Simulation summary

Li2ZnS2 (Fdd2), element: Li, temperature: 600, vacancies: 2; PET-MAD, by classical dynamics; log₁₀ of the lithium self-diffusion coefficient (or its upper limit) from molecular dynamics with a universal machine-learning potential at 600 K with 2% of Li sites vacant -5.93 cm²/s; log₁₀ Li-ion conductivity (or upper bound) at 600 K with 2% Li vacancies from MD with a universal interatomic potential -0.83 S/cm; Arrhenius barrier E_act for Li diffusion at a vacancy fraction of 2% on Li sites, by MD with a universal ML force field 0.44 eV
tetragonal lithium sulphate (Li2SO4) (I-42d, #122), element: Li, temperature: 600, vacancies: 2; PET-MAD, by classical dynamics (remark: perhaps an upper limit); log₁₀ of the lithium self-diffusion coefficient (or its upper limit) from molecular dynamics with a universal machine-learning potential at 600 K with 2% of Li sites vacant -5.98 cm²/s